the N-transfer step from adsorbed CH₂N to the Ru(101̄5) surface, CH₂N* → CH₂* + N* was studied in optB88-vdW//rev-vdW-DF2 (remark: not checked against measurements), where its reaction energy for separately adsorbed reactants and products equals -0.31 eV.
Within r2SCAN+rVV10//rev-vdW-DF2, the reaction MoCp(CO)2(NO)* + O* → Mo(CO)2(NO)* + cyclo[CH(O)CHCHCHCH]* on Mo(111) (remark: this method puts whole depositions too far uphill) is found to have a reaction energy for separately adsorbed reactants and products of 1.23 eV.
The reaction Ru(acac)2(CO)2 → Ru(acac)2(CO)* + CO (Ru(acac)2(CO)2 = bis(acetylacetonato)dicarbonylruthenium) at a full inhibitor layer of bis(dimethylamino)dimethylsilane (bound by SiMe2(NMe2)2 + H* → SiC4H12N* + C2H7N; 2.1 per nm²), less one molecule per cell, on amorphous SiO₂ surface with an OH density of 4.1 nm⁻² (simulation cell cross-section 1.45 nm²) was studied in optB88-vdW//r2SCAN+rVV10 (remark: not checked against measurements; one patch of a glass that a learned potential made; the reference layer relaxed to a lower form; the slab has a lower form), where its ΔE, separated reactants → adsorbed products equals 0.21 eV and its reaction energy from the separated reactants to the separated products equals 0.52 eV.